At the r2SCAN+rVV10 shifted to the HSE06 gap level, orthorhombic TlIO2Cl2 (#63) shows a zero-frequency electronic refractive index of 2.21, a high-frequency dielectric constant of 4.87, a refractive index n (λ = 589 nm) of 2.42, a birefringence Δn at long wavelengths of 0.735, a birefringence at 589 nm of 1.017 and an absorption threshold for vertical transitions at α = 1 μm⁻¹ of 2.64 eV.
At the r2SCAN shifted to the HSE06 gap level, orthorhombic YAl2N3 (#36) shows a zero-frequency electronic refractive index of 2.18, a high-frequency dielectric constant of 4.76, a refractive index n (λ = 589 nm) of 2.25, a birefringence Δn at long wavelengths of 0.040, a birefringence at 589 nm of 0.041 and an Abbe coefficient of 26.
At the r2SCAN shifted to the HSE06 gap level, monoclinic strontium metavanadate (SrV2O6) (#12) shows a zero-frequency electronic refractive index of 1.94, a high-frequency dielectric constant of 3.78, a refractive index n (λ = 589 nm) of 2.00, a birefringence Δn at long wavelengths of 0.131, a birefringence at 589 nm of 0.130 and an Abbe coefficient of 24.
At the r2SCAN+U shifted to the HSE06 gap level, Ba2MnPuO6 (Fm-3m) shows a zero-frequency electronic refractive index of 3.48, a high-frequency dielectric constant of 12.1, a refractive index n (λ = 589 nm) of 1.70, an absorption threshold for vertical transitions at α = 1 μm⁻¹ of 0.85 eV, a calculated offset of the absorption onset above the band gap of 0.22 eV and an absorption threshold for vertical transitions at α = 10 μm⁻¹ of 0.89 eV.
According to r2SCAN shifted to the HSE06 gap, rhombohedral strontium orthoborate (Sr3(BO3)2) (#167) has a zero-frequency electronic refractive index of 1.69, a high-frequency dielectric constant of 2.86, a refractive index n (λ = 589 nm) of 1.71, a birefringence Δn at long wavelengths of 0.084, a birefringence at 589 nm of 0.088 and an Abbe coefficient of 64.
At the r2SCAN+rVV10 shifted to the HSE06 gap level, monoclinic tin difluoride (SnF2) (#12) shows a zero-frequency electronic refractive index of 1.87, a high-frequency dielectric constant of 3.49, a refractive index n (λ = 589 nm) of 1.93, a birefringence Δn at long wavelengths of 0.156, a birefringence at 589 nm of 0.196 and an Abbe coefficient of 19.
At the r2SCAN+U+rVV10 shifted to the HSE06 gap level, monoclinic Hg2MnCl6 (#12) shows a zero-frequency electronic refractive index of 1.97, a high-frequency dielectric constant of 3.87, a refractive index n (λ = 589 nm) of 2.02, a birefringence Δn at long wavelengths of 0.067, a birefringence at 589 nm of 0.072 and an Abbe coefficient of 24.
At the r2SCAN+U shifted to the HSE06 gap level, cubic Ra2UHfO6 (#225) shows a zero-frequency electronic refractive index of 2.06, a high-frequency dielectric constant of 4.23, a refractive index n (λ = 589 nm) of 2.11, an absorption threshold for vertical transitions at α = 1 μm⁻¹ of 2.86 eV, a calculated offset of the absorption onset above the band gap of 0.18 eV and an absorption threshold for vertical transitions at α = 10 μm⁻¹ of 5.80 eV.
At the r2SCAN shifted to the HSE06 gap level, rhombohedral KTc(SO4)2 (#148) shows a zero-frequency electronic refractive index of 1.72, a high-frequency dielectric constant of 2.96, a refractive index n (λ = 589 nm) of 1.76, a birefringence Δn at long wavelengths of 0.026, a birefringence at 589 nm of 0.058 and an absorption threshold for vertical transitions at α = 1 μm⁻¹ of 2.46 eV.
According to r2SCAN shifted to the HSE06 gap, rock-salt sodium fluoride (#225) has a zero-frequency electronic refractive index of 1.33, a high-frequency dielectric constant of 1.76, a refractive index n (λ = 589 nm) of 1.33, an Abbe coefficient of 100, an absorption threshold for vertical transitions at α = 1 μm⁻¹ of 8.64 eV and a calculated offset of the absorption onset above the band gap of 0.00 eV. In the lab, it shows a refractive index of 1.3255 (at 589 nm, 293 K) and an electronic permittivity of 1.74 (NaCl structure, square of refractive index).
According to r2SCAN shifted to the HSE06 gap, cubic K2LuIO6 (#225) has a zero-frequency electronic refractive index of 1.84, a high-frequency dielectric constant of 3.39, a refractive index n (λ = 589 nm) of 1.87, an Abbe coefficient of 43, an absorption threshold for vertical transitions at α = 1 μm⁻¹ of 4.92 eV and a calculated offset of the absorption onset above the band gap of 0.91 eV.
According to r2SCAN shifted to the HSE06 gap, orthorhombic ordered Rb0.5K0.5C (#62) has a zero-frequency electronic refractive index of 1.65, a high-frequency dielectric constant of 2.72, a refractive index n (λ = 589 nm) of 1.68, a birefringence Δn at long wavelengths of 0.170, a birefringence at 589 nm of 0.190 and an Abbe coefficient of 29.
According to r2SCAN shifted to the HSE06 gap+SOC, monoclinic Bi3GaSb2O11 (#7) has a zero-frequency electronic refractive index of 2.25, a high-frequency dielectric constant of 5.05, a refractive index n (λ = 589 nm) of 2.32, a birefringence Δn at long wavelengths of 0.012, a birefringence at 589 nm of 0.015 and an Abbe coefficient of 22.
According to r2SCAN shifted to the HSE06 gap+SOC, RbNa2NpO5 (Immm) has a zero-frequency electronic refractive index of 1.87, a high-frequency dielectric constant of 3.49, a refractive index n (λ = 589 nm) of 1.93, a birefringence Δn at long wavelengths of 0.044, a birefringence at 589 nm of 0.023 and an Abbe coefficient of 16.
At the r2SCAN shifted to the HSE06 gap level, trigonal Sr3MgGe2O8 (#164) shows a zero-frequency electronic refractive index of 1.77, a high-frequency dielectric constant of 3.13, a refractive index n (λ = 589 nm) of 1.79, a birefringence Δn at long wavelengths of 0.055, a birefringence at 589 nm of 0.057 and an Abbe coefficient of 52.
According to r2SCAN shifted to the HSE06 gap, Rh2S3 (R-3c) has a zero-frequency electronic refractive index of 4.13, a high-frequency dielectric constant of 17.0, a refractive index n (λ = 589 nm) of 5.29, a birefringence Δn at long wavelengths of 0.053, a birefringence at 589 nm of 0.587 and an absorption threshold for vertical transitions at α = 1 μm⁻¹ of 1.44 eV.
At the r2SCAN+rVV10 shifted to the HSE06 gap level, monoclinic LiBaBiSe3 (#11) shows a zero-frequency electronic refractive index of 2.85, a high-frequency dielectric constant of 8.11, a refractive index n (λ = 589 nm) of 3.28, a birefringence Δn at long wavelengths of 0.140, a birefringence at 589 nm of 0.189 and an absorption threshold for vertical transitions at α = 1 μm⁻¹ of 2.34 eV.
At the r2SCAN shifted to the HSE06 gap level, monoclinic TeSe3O9 (#9) shows a zero-frequency electronic refractive index of 1.99, a high-frequency dielectric constant of 3.97, a refractive index n (λ = 589 nm) of 2.06, a birefringence Δn at long wavelengths of 0.072, a birefringence at 589 nm of 0.081 and an Abbe coefficient of 20.
According to r2SCAN shifted to the HSE06 gap, cubic Be4TeO7 (#216) has a zero-frequency electronic refractive index of 1.74, a high-frequency dielectric constant of 3.02, a refractive index n (λ = 589 nm) of 1.76, an Abbe coefficient of 55, an absorption threshold for vertical transitions at α = 1 μm⁻¹ of 4.55 eV and a calculated offset of the absorption onset above the band gap of 1.02 eV.
According to r2SCAN+rVV10 shifted to the HSE06 gap, monoclinic C5H6O6U (#14) has a zero-frequency electronic refractive index of 1.70, a high-frequency dielectric constant of 2.89, a refractive index n (λ = 589 nm) of 1.73, a birefringence Δn at long wavelengths of 0.044, a birefringence at 589 nm of 0.049 and an Abbe coefficient of 39.
At the r2SCAN+U shifted to the HSE06 gap level, monoclinic Cs2UBr4F2 (#12) shows a zero-frequency electronic refractive index of 1.68, a high-frequency dielectric constant of 2.84, a refractive index n (λ = 589 nm) of 1.71, a birefringence Δn at long wavelengths of 0.093, a birefringence at 589 nm of 0.105 and an Abbe coefficient of 38.
According to r2SCAN+rVV10 shifted to the HSE06 gap, triclinic C3H12N12O2 (#2) has a zero-frequency electronic refractive index of 1.71, a high-frequency dielectric constant of 2.93, a refractive index n (λ = 589 nm) of 1.75, a birefringence Δn at long wavelengths of 0.276, a birefringence at 589 nm of 0.320 and an Abbe coefficient of 25.
According to r2SCAN+rVV10 shifted to the HSE06 gap, orthorhombic Ba2TiSe4 (#62) has a zero-frequency electronic refractive index of 2.51, a high-frequency dielectric constant of 6.32, a refractive index n (λ = 589 nm) of 2.81, a birefringence Δn at long wavelengths of 0.072, a birefringence at 589 nm of 0.131 and an absorption threshold for vertical transitions at α = 1 μm⁻¹ of 2.59 eV.
At the r2SCAN+rVV10 shifted to the HSE06 gap level, monoclinic CsHgBr3 (#15) shows a zero-frequency electronic refractive index of 2.01, a high-frequency dielectric constant of 4.05, a refractive index n (λ = 589 nm) of 2.16, a birefringence Δn at long wavelengths of 0.042, a birefringence at 589 nm of 0.046 and an absorption threshold for vertical transitions at α = 1 μm⁻¹ of 2.51 eV.
According to r2SCAN+U shifted to the HSE06 gap, monoclinic MnInTeO6 (#7) has a zero-frequency electronic refractive index of 2.11, a high-frequency dielectric constant of 4.45, a refractive index n (λ = 589 nm) of 2.24, a birefringence Δn at long wavelengths of 0.114, a birefringence at 589 nm of 0.103 and an absorption threshold for vertical transitions at α = 1 μm⁻¹ of 2.73 eV.
According to r2SCAN+rVV10 shifted to the HSE06 gap, monoclinic FrTaCl6 (#15) has a zero-frequency electronic refractive index of 1.93, a high-frequency dielectric constant of 3.72, a refractive index n (λ = 589 nm) of 2.00, a birefringence Δn at long wavelengths of 0.011, a birefringence at 589 nm of 0.014 and an Abbe coefficient of 17.
According to r2SCAN+rVV10 shifted to the HSE06 gap, orthorhombic UO2I (#63) has a zero-frequency electronic refractive index of 2.38, a high-frequency dielectric constant of 5.65, a refractive index n (λ = 589 nm) of 2.72, a birefringence Δn at long wavelengths of 0.335, a birefringence at 589 nm of 0.728 and an absorption threshold for vertical transitions at α = 1 μm⁻¹ of 2.27 eV.
At the r2SCAN+rVV10 shifted to the HSE06 gap level, rhombohedral Y2CBr2 (#166) shows a zero-frequency electronic refractive index of 2.59, a high-frequency dielectric constant of 6.69, a refractive index n (λ = 589 nm) of 2.56, a birefringence Δn at long wavelengths of 0.273, a birefringence at 589 nm of 0.083 and an absorption threshold for vertical transitions at α = 1 μm⁻¹ of 1.66 eV.
At the r2SCAN+rVV10 shifted to the HSE06 gap level, monoclinic Ba4AsI5 (#12) shows a zero-frequency electronic refractive index of 2.05, a high-frequency dielectric constant of 4.21, a refractive index n (λ = 589 nm) of 2.24, a birefringence Δn at long wavelengths of 0.034, a birefringence at 589 nm of 0.089 and an absorption threshold for vertical transitions at α = 1 μm⁻¹ of 2.30 eV.
At the r2SCAN shifted to the HSE06 gap level, FrLiPbO3 (P21/m) shows a zero-frequency electronic refractive index of 2.00, a high-frequency dielectric constant of 3.99, a refractive index n (λ = 589 nm) of 2.09, a birefringence Δn at long wavelengths of 0.124, a birefringence at 589 nm of 0.126 and an absorption threshold for vertical transitions at α = 1 μm⁻¹ of 2.80 eV.
At the r2SCAN+U+rVV10 shifted to the HSE06 gap level, VF4 (P21/c) shows a zero-frequency electronic refractive index of 1.69, a high-frequency dielectric constant of 2.84, a refractive index n (λ = 589 nm) of 1.71, a birefringence Δn at long wavelengths of 0.255, a birefringence at 589 nm of 0.274 and an Abbe coefficient of 34.
According to r2SCAN shifted to the HSE06 gap, Zn2TaN3 (Cmc21) has a zero-frequency electronic refractive index of 2.45, a high-frequency dielectric constant of 5.98, a refractive index n (λ = 589 nm) of 2.54, a birefringence Δn at long wavelengths of 0.073, a birefringence at 589 nm of 0.081 and an Abbe coefficient of 21.